antipolar o-Hf₀.₅Zr₀.₅O₂ (Pbca) with 6.25% La cation substitution compensated by 1.56% vacancies on the O sublattice, stress-free, one quasi-random Hf15Zr15La2O63 cell by r2SCAN+rVV10 -> average Bader charge of La 2.14 e, average Bader charge of Hf 2.73 e, average Bader charge of Zr 2.68 e, average Bader charge of O -1.36 e
La/Ta co-substituted ZrO₂ (monoclinic, P21/c) with cation fractions of 12.5% and 12.5%, respectively, stress-free, one quasi-random Zr24La4Ta4O64 cell by r2SCAN+rVV10 -> average Bader charge of La 2.13 e, average Bader charge of Zr 2.68 e, average Bader charge of Ta 3.02 e, average Bader charge of O -1.33 e
antipolar orthorhombic ZrO₂ (Pbca) with 3.12 cat.% La, 3.12 cat.% Y and charge-compensating oxygen vacancies (1.56% of O sites), stress-free, one quasi-random Zr30LaYO63 cell by r2SCAN+rVV10 -> average Bader charge of La 2.12 e, average Bader charge of Zr 2.69 e, average Bader charge of Y 2.25 e, average Bader charge of O -1.35 e
La,Sc-codoped t-HfO₂ (P42/nmc) with 3.12% La and 3.12% Sc on the cation sublattice and 1.56% of O sites vacant for charge compensation, stress-free, one quasi-random Hf30LaScO63 cell by r2SCAN+rVV10 (remark: the tetragonal cell is distorted, and is tetragonal only on average) -> average Bader charge of La 2.15 e, average Bader charge of Hf 2.73 e, average Bader charge of Sc 2.16 e, average Bader charge of O -1.37 e
lanthanum-doped Hf₀.₅Zr₀.₅O₂ in the polar Pca2_1 phase, La on 6.25% of cation sites with compensating V_O on 1.56% of O sites, clamped to the polar phase's (001) plane at -3% biaxial strain, in its own lowest orientation, one quasi-random Hf15Zr15La2O63 cell by r2SCAN+rVV10 -> average Bader charge of La 2.13 e, average Bader charge of Hf 2.72 e, average Bader charge of Zr 2.68 e, average Bader charge of O -1.35 e
(La, Mo)-codoped t-ZrO₂ (P42/nmc) with dopants on 6.25% and 3.12% of cation sites, respectively, stress-free, one quasi-random Zr29La2MoO64 cell by r2SCAN+rVV10 -> average Bader charge of La 2.16 e, average Bader charge of Zr 2.69 e, average Bader charge of Mo 2.81 e, average Bader charge of O -1.33 e
polar orthorhombic (Pca21) HfO2 with La on 6.25% of the cation sites, Sc on 6.25% of the cation sites and compensating vacancies on 3.12% of the O sites, stress-free, one quasi-random Hf28La2Sc2O62 cell by r2SCAN+rVV10 -> average Bader charge of La 2.12 e, average Bader charge of Hf 2.72 e, average Bader charge of Sc 2.14 e, average Bader charge of O -1.36 e
tetragonal (P42/nmc) Hf0.5Zr0.5O2 with La on 6.25% of the cation sites, Y on 6.25% of the cation sites and compensating vacancies on 3.12% of the O sites, stress-free, one quasi-random Hf14Zr14La2Y2O62 cell by r2SCAN+rVV10 -> average Bader charge of La 2.15 e, average Bader charge of Hf 2.73 e, average Bader charge of Zr 2.69 e, average Bader charge of Y 2.26 e, average Bader charge of O -1.37 e
antipolar orthorhombic (Pbca) ZrO2 with La on 6.25% of the cation sites, Ga on 6.25% of the cation sites and compensating vacancies on 3.12% of the O sites, stress-free, one quasi-random Zr28La2Ga2O62 cell by r2SCAN+rVV10 -> average Bader charge of La 2.15 e, average Bader charge of Zr 2.68 e, average Bader charge of Ga 2.01 e, average Bader charge of O -1.34 e
monoclinic (P21/c) ZrO2 with La on 6.25% of the cation sites and compensating vacancies on 1.56% of the O sites, clamped to the polar phase's (001) plane at +1% biaxial strain, in its own lowest orientation, one quasi-random Zr30La2O63 cell by r2SCAN+rVV10 -> average Bader charge of La 2.14 e, average Bader charge of Zr 2.68 e, average Bader charge of O -1.34 e
La-doped monoclinic ZrO₂ (P21/c) with 6.25% of cation sites doped, charge-compensating O vacancies on 1.56% of O sites and uncompensated O vacancies on a further 1.56%, stress-free, one quasi-random Zr30La2O62 cell by r2SCAN+rVV10 -> average Bader charge of La 2.04 e, average Bader charge of Zr 2.64 e, average Bader charge of O -1.34 e
ZrO₂ in the monoclinic P21/c phase with cation-site fractions of 6.25% La and 6.25% Gd and a compensating O-site vacancy fraction of 3.12%, stress-free, one quasi-random Zr28La2Gd2O62 cell by r2SCAN+rVV10 -> average Bader charge of La 2.15 e, average Bader charge of Zr 2.67 e, average Bader charge of Gd 2.20 e, average Bader charge of O -1.35 e
La/Ta co-substituted Pca2₁ ZrO₂ (La on 6.25% of cation sites, Ta on 6.25% of cation sites), (001) film at +2% biaxial strain, one quasi-random Zr28La2Ta2O64 cell by r2SCAN+rVV10 -> average Bader charge of La 2.16 e, average Bader charge of Zr 2.69 e, average Bader charge of Ta 3.02 e, average Bader charge of O -1.34 e
polar orthorhombic (Pca21) HfO2 with La on 6.25% of the cation sites and compensating vacancies on 1.56% of the O sites, (111) film at -2% biaxial strain, one quasi-random Hf30La2O63 cell by r2SCAN+rVV10 -> average Bader charge of La 2.13 e, average Bader charge of Hf 2.72 e, average Bader charge of O -1.36 e
La/Nb co-substituted ZrO₂ (monoclinic, P21/c) with cation fractions of 6.25% and 6.25%, respectively, clamped to the polar phase's (001) plane at +2% biaxial strain, in its own lowest orientation, one quasi-random Zr28La2Nb2O64 cell by r2SCAN+rVV10 -> average Bader charge of La 2.15 e, average Bader charge of Zr 2.68 e, average Bader charge of Nb 2.87 e, average Bader charge of O -1.33 e